DFT results

Compound & Symmetry & Theory & Result \\
\hline
Cu6ZnSi & P-6m2 & r²SCAN & bulk elastic modulus 159 GPa \\
wurtz-stannite CdLi$_{2}$GeO$_{4}$ & - & HSE06 & computed smallest valence-to-conduction band separation at the same k-point 4.34 eV; computed SOC-corrected band gap 4.18 eV \\
AlCo$_{5}$Zr$_{2}$B$_{2}$ & P4/mbm, No. 127 & r²SCAN & maximum on-site magnetic moment 0.63 Bohr magnetons; spontaneous magnetization 0.16 T; absolute DOS spin polarization at E$_{F}$ 65 %; energy of the lowest non-ferromagnetic order relative to the ferromagnetic state 5 meV per magnetic atom \\
CoFeZr & Imma, No. 74 & r2SCAN+Gutzwiller & Gutzwiller mass enhancement m*/m 1.20 \\